Ca2IrPd3Ge4 (P-4m2)
functional: r²SCAN
shortest Pd–Ge distance: 2.48 Å
shortest Ir–Ge distance: 2.49 Å
shortest Ca–Pd distance: 3.16 Å

ZnLa$_{4}$Ge$_{3}$ (Pmm2)
functional: r²SCAN
shortest Zn–Ge distance: 2.62 Å
minimum Ge–Ge interatomic distance: 2.69 Å
shortest La–Ge distance: 3.18 Å
shortest La–Zn distance: 3.21 Å

GaFr$_{2}$F$_{5}$ (P4/mmm)
functional: r²SCAN
shortest Ga–F distance: 1.87 Å
shortest Fr–F distance: 3.16 Å

Sc$_{2}$MnMgO$_{6}$ (R$\bar{3}$)
functional: r2SCAN+U
shortest Mn–O distance: 1.90 Å
shortest Sc–O distance: 2.05 Å
shortest Mg–O distance: 2.07 Å

Zn$_{4}$Mg$_{3}$Sr$_{2}$ (Cmce)
functional: r²SCAN
shortest Mg–Zn distance: 2.77 Å
shortest Sr–Zn distance: 3.14 Å

Mg5In2Ga5 (C2/m)
functional: r²SCAN
minimum Ga–Ga interatomic distance: 2.69 Å
shortest Mg–Ga distance: 2.90 Å
shortest Mg–In distance: 2.96 Å

NpMnTlTe$_{3}$ (P2$_{1}$/m)
functional: r2SCAN+rVV10
shortest Mn–Te distance: 2.70 Å
shortest Np–Te distance: 3.13 Å
shortest Tl–Te distance: 3.41 Å

PdCu (R-3m)
functional: r²SCAN
shortest Pd–Cu distance: 2.62 Å

C$_{21}$H$_{14}$N$_{2}$O (P2$_{1}$)
functional: r2SCAN+rVV10
shortest H–N distance: 1.02 Å
shortest C–H distance: 1.08 Å
shortest C–O distance: 1.24 Å
minimum C–C interatomic distance: 1.37 Å

AlZr$_{3}$C (Pm$\bar{3}$m)
functional: r²SCAN
shortest Zr–C distance: 2.26 Å
shortest Zr–Al distance: 3.19 Å

In$_{5}$PdTi$_{4}$ (P4/mmm)
functional: r²SCAN
shortest Pd–In distance: 2.83 Å
shortest Ti–In distance: 2.97 Å

ordered RhTeBr$_{0.5}$Cl$_{0.5}$ (Cm)
functional: r2SCAN+rVV10
shortest Rh–Cl distance: 2.54 Å
shortest Rh–Te distance: 2.56 Å
shortest Rh–Br distance: 2.62 Å

YZn2 (Fd-3m)
functional: r²SCAN
minimum Zn–Zn interatomic distance: 2.71 Å
shortest Y–Zn distance: 3.18 Å

NpCuLiS$_{3}$ (Cmcm)
functional: r²SCAN
shortest Cu–S distance: 2.27 Å
shortest Np–S distance: 2.69 Å
shortest Li–S distance: 2.78 Å

BiNdO$_{4}$ (P2/c)
functional: r²SCAN
shortest Bi–O distance: 2.03 Å
shortest Nd–O distance: 2.39 Å

In$_{4}$PtEu (Cmcm)
functional: r²SCAN
shortest Pt–In distance: 2.68 Å
minimum In–In interatomic distance: 3.00 Å
shortest Eu–In distance: 3.25 Å

Rb3EuSi2O7 (P63/mmc)
functional: r²SCAN
shortest Si–O distance: 1.63 Å
shortest Eu–O distance: 2.33 Å
shortest Rb–O distance: 2.88 Å

BiSm$_{2}$Tl$_{3}$Se$_{6}$ (C2/m)
functional: r2SCAN+rVV10
shortest Sm–Se distance: 2.92 Å
shortest Bi–Se distance: 2.95 Å
shortest Tl–Se distance: 3.27 Å

MnBiO$_{4}$ (P2/c)
functional: r2SCAN+U
shortest Mn–O distance: 1.86 Å
shortest Bi–O distance: 2.10 Å

Co$_{4}$Hf$_{3}$Ge$_{2}$Si$_{2}$ (Immm)
functional: r²SCAN
shortest Co–Si distance: 2.33 Å
shortest Co–Ge distance: 2.37 Å
shortest Hf–Ge distance: 2.70 Å
shortest Hf–Si distance: 2.72 Å

InPd$_{8}$ (I4/mmm)
functional: r²SCAN
minimum Pd–Pd interatomic distance: 2.77 Å
shortest Pd–In distance: 2.79 Å

LaThVN4 (Cmcm)
functional: r²SCAN
shortest V–N distance: 1.83 Å
shortest Th–N distance: 2.28 Å
shortest La–N distance: 2.59 Å

Sn$_{2}$MgSrSe$_{4}$ (P2/m)
functional: r2SCAN+rVV10
shortest Mg–Se distance: 2.86 Å
shortest Sn–Se distance: 2.95 Å
shortest Sr–Se distance: 3.02 Å

SnAlS$_{2}$ (C2/c)
functional: r2SCAN+rVV10
shortest Al–S distance: 2.22 Å
shortest Sn–S distance: 2.62 Å